Calculated properties

Task: estimate the rev-vdW-DF2 result for Sn_S in free-standing monolayer 2H-WS2 (remark: not checked against measurements).
Answer: formation energy when neutral (from α-Sn and α-S) 3.24 eV

Q: What does rev-vdW-DF2 give for an adatom of Cl on free-standing monolayer 2H-MoSe2 (remark: not checked against measurements)?
A: The defect formation energy in the neutral charge state, with the chemical potential set by Cl2 gas is 0.26 eV.

Task: estimate the r2SCAN+rVV10 result for Ru_Mo in free-standing monolayer 2H-MoS2 (remark: not checked against measurements).
Answer: neutral defect formation energy referenced to hcp Ru and bcc Mo 3.01 eV

Q: What does rev-vdW-DF2 give for a vacancy of Pt beside a vacancy of Se in free-standing monolayer 1T-PtSe2 (remark: depends on the cell's size; not checked against measurements)?
A: The formation energy when neutral (from fcc Pt and solid Se) is 4.01 eV, the E_form of the neutral defect, Pt-rich is 3.57 eV and the E_form of the neutral defect, Se-rich is 3.13 eV.

Task: estimate the rev-vdW-DF2 result for C substituting for Se in free-standing monolayer GaSe (remark: a lower bound, as the guest's own compounds aren't counted; not checked against measurements).
Answer: neutral-defect formation energy (gallium-rich, C from graphite) 2.99 eV and neutral-defect formation energy (selenium-rich, C from graphite) 4.05 eV

Task: estimate the r2SCAN+rVV10 result for free-standing 2H-WSe2 monolayer with W replacing one Se atom and a neighbouring Se atom missing from the same plane (remark: not checked against measurements).
Answer: formation energy when neutral (from bcc W and solid Se) 8.43 eV, E_form of the neutral defect, W-rich 6.81 eV and E_form of the neutral defect, Se-rich 10.05 eV

Task: estimate the rev-vdW-DF2 result for F-for-S substitution in a freestanding 1T-phase PtS2 monolayer (remark: a lower bound, as the guest's own compounds aren't counted; not checked against measurements).
Answer: defect formation energy in the neutral charge state, Pt-rich limit, F2 gas as the F reservoir -1.15 eV and defect formation energy in the neutral charge state, S-rich limit, F2 gas as the F reservoir -0.66 eV

Task: estimate the r2SCAN+rVV10 result for Al-for-Sn substitution in a freestanding 1T-phase SnS2 monolayer (remark: a lower bound, as the guest's own compounds aren't counted; not checked against measurements).
Answer: formation energy at q = 0 under tin-rich conditions with face-centered cubic aluminum as the Al source -0.17 eV and formation energy at q = 0 under sulfur-rich conditions with face-centered cubic aluminum as the Al source -1.55 eV